With r2SCAN + SOC, we obtain for mobile electrons in monoclinic BaSe2O5 [P21/c] a highest power factor over relaxation time (300 K) of 13 ×10¹⁰ W/(m K² s), a highest power factor over relaxation time (600 K) of 23 ×10¹⁰ W/(m K² s) and a highest power factor over relaxation time (900 K) of 29 ×10¹⁰ W/(m K² s).